Simulation summary

Within ωB97X-D3(BJ), gaseous IrHF2 (name: difluorohydridoiridium) is found to have a Ir-H distance of 1.546 Å, a Ir-F distance (center to ligand) of 1.840 Å, a F-Ir-F angle of 170 degrees and a F-Ir-H angle of 95 degrees.

gaseous IrH(PF3)4 was studied in PBE0-D3(BJ), where its Ir-H distance (centre to ligand) equals 1.625 Å, its shortest Ir-P distance (centre to ligand) equals 2.204 Å, its longest Ir-P distance (centre to ligand) equals 2.228 Å, its intrinsic atomic orbital charge on the central Ir equals 0.02 e and its Bader charge on the central Ir equals -0.26 e.

gaseous IrH(CO)4⁻ (doublet, anion of: tetracarbonylhydridoiridium) was studied in ωB97X-D3(BJ), where its Ir-H distance equals 1.642 Å, its shortest Ir-C distance (center to ligand) equals 1.907 Å, its longest Ir-C distance (center to ligand) equals 2.189 Å, its smallest C-Ir-C angle equals 90 degrees, its largest C-Ir-C angle equals 121 degrees and its smallest C-Ir-H angle equals 88 degrees.

Within ωB97X-D3(BJ), the transition structure for forming Ir(CO)4 and CH4 from IrH(CO)4 and CH3 by gas-phase abstraction (doublet path) is found to have a Ir-H distance (breaking bond) of 1.66 Å, a Ir-H Mayer bond order (breaking bond) of 0.62, a C-H distance (forming bond) of 1.87 Å and a C-H Mayer bond order (forming bond) of 0.14.